With PBEsol, we obtain for the (100) surface plane of As1 Ga2 In1 N2 [Imm2] (5.2 Å film) a WF of 4.49 eV.